Calculated properties

## low-density a-InGaZnO4 (ρ = 4.75 g/cm³), O atom (bonded to 2 In and 1 Ga; to 3 In and 1 Ga without the defect; 3.30 Å from the defect) at an O vacancy holding two H (charge +2; as one H on metal and a hydroxyl; the missing O was bonded to 2 In, 1 Ga and 1 Zn; nearest metals Zn at 2.0 Å, Ga at 2.1 Å, In at 2.6 Å, In at 2.7 Å and Ga at 3.3 Å)
HSE06 on r²SCAN geometries results
remark: such values missed their lab check; a learned potential made the glass
¹⁷O NMR quadrupolar coupling parameter C_Q: 2.42 MHz